{"formula": "EuZnSi", "sg": "P63/mmc", "xc": "MACE-MPA-0 (machine-learned potential)", "formation energy per atom [eV/atom]": -0.5}
{"formula": "MgSrAu2Zn2", "sg": "P-3m1", "xc": "SCAN+rVV10", "formation energy per atom [eV/atom]": -0.7}
{"formula": "NaLaTi2O6", "sg": "R3", "xc": "r²SCAN", "formation energy per atom [eV/atom]": -3.3}
{"formula": "Hf2GaN", "sg": "R3m", "xc": "GGA-PBEsol", "formation energy per atom [eV/atom]": -1.2}